Computed values

Sn2CGe (Pmm2) by PBE => E_f 0.6 eV per atom
Cd7 S4 Se3 (R3m) by optB88-vdW => hole effective mass mh* harmonically averaged over directions 0.288 mₑ
Ag1 O3 W1 (Pm-3m) by PBEsol => volume 12 Å^3/atom
NbSe2Br2 (C2/m) by PBE => theoretical minimum direct band gap 0.713 eV
C5 Pt1 Si5 Sn1 (P3m1) by SevenNet-l3i5 (machine-learned potential) => single-crystal elastic constant C44 51.76 GPa, polycrystalline Poisson's ratio ν (Hill average) 0.319, longitudinal sound velocity vl (polycrystalline) 7.037 km s⁻¹, S-wave velocity of the polycrystalline material 3.626 km s⁻¹, θD from elastic constants 518.9 K
GaTe (gallium(II) telluride), 2D form by SCAN => minimum optical phonon frequency ω_min at the Γ point (imaginary modes negative) 43.32 cm^-1
Cr1 Mo2 N3 (P-6m2) by PBEsol => density of states N(E) averaged over approximately EF ± 0.2 eV 0.624 states/eV per atom
C1 N5 Zr6 (C2/m) by PBEsol => E_f -1.8 eV per atom
Al2 N5 Sc3 (C2/m) by PBE => theoretical minimum direct band gap 1.437 eV
CdZnGe2O6 (R3) by MACE-MPA-0 (machine-learned potential) => arithmetic mean of the Voigt and Reuss shear moduli 42.85 GPa, Hill Young's modulus EH 112.1 GPa, single-crystal elastic constant C11 277.8 GPa, single-crystal elastic constant C12 116.2 GPa, single-crystal elastic constant C13 28.91 GPa, single-crystal elastic constant C33 106.3 GPa
FeCl2 (iron(II) chloride) (Fm-3m) by r²SCAN+rVV10 (remark: not the ground state; doubtful: the average over energy may be far from the value at the Fermi level itself, and can even change the other way) => density of states N(E) averaged over approximately EF ± 0.2 eV 1.769 states/eV per atom
Ga1 O6 Sb1 Sr2 (Fm-3m), +2% biaxial strain in the (110) plane by PBEsol => elastic strain energy 8.954 meV/atom, average in-plane stress (tensile positive) 6.035 GPa
Ge1 N4 Si2 (Imma) by CHGNet 0.3.0 (machine-learned potential) => volume 9 Å^3/atom
Co2 Ge1 Ni2 Si1 (P-6m2) by PET-OMat-S (machine-learned potential) => bulk modulus 201 GPa
Co1 Fe3 Ni1 (R3m) by PBEsol => volume 11 Å^3/atom
B1 Ga1 P2 (R3m) by PBEsol+SOC => theoretical minimum direct band gap 1.115 eV
Ba1 In4 Si3 (P4/mmm), +2.4% uniaxial strain along [100] by PBE => c 9.270 Å, D_calc 5.343 g cm⁻³, nearest-neighbor distance averaged over all atoms 2.865 Å, minimum first-shell coordination distance d_min of Ba 3.582 Å, maximum first-shell bond length around barium 3.833 Å, average Poisson strain -1.085 %
Ag2 Br1 I1 (P4/mmm) by HSE06 => theoretical Eg 1.7 eV
TiPt3Si3Ge (Pm) by MACE-MPA-0 (machine-learned potential) => minimum optical phonon frequency ω_min at the Γ point (imaginary modes negative) 63.89 cm^-1
Al1 As1 In1 Sb1 (P3m1), -0.75% biaxial strain in the (10-10) plane by HSE06 => theoretical minimum direct band gap 0.689 eV
O12 Re1 W3 (Pmm2) by r²SCAN => density of states N(E) averaged over approximately EF ± 0.4 eV 0.138 states/eV per atom
Mn1 O6 Sn1 Sr2 (P-3m1) by PBEsol (remark: not the ground state) => single-crystal elastic constant C33 246.2 GPa, single-crystal elastic constant C44 8.19 GPa, largest local spin magnetic moment μ_spin 2.391 μ_B, polycrystalline Poisson's ratio ν (Hill average) 0.323
zinc-blende GaSb (F-43m) by mBJ+SOC => theoretical minimum direct band gap 0.674 eV; vs lab value: band gap 0.73 eV (zinc blende, 300 K, direct)
Mg3 O4 Zn1 (Pm-3m), +0.75% shear strain between [001] and [110] by PBEsol => static dielectric constant 13